DFT results

Compound, Space group, Case, Functional, Energy of formation [eV]
rhombohedral ordered Ga₀.₈₇₅Al₀.₁₂₅As₀.₈₇₅Sb₀.₁₂₅, No. 160, "neutral Sb antisite on the Ga site (site 3 of 7), pure-element reservoirs, 48-atom supercell", PBEsol, 2.30
orthorhombic InBr, No. 63, "neutral In vacancy defect, Br-rich limit, 24-atom supercell", PBEsol, -0.77
Ag3Ni3TeO8, C2/m, "neutral Ni-on-Ag antisite (site 1 of 2), 30-atom cell, from the pure elements", r²SCAN, 0.14
CdZn7O8, P3m1, "neutral O vacancy (site 5 of 8), 64-atom cell, from the pure elements", r²SCAN, 4.21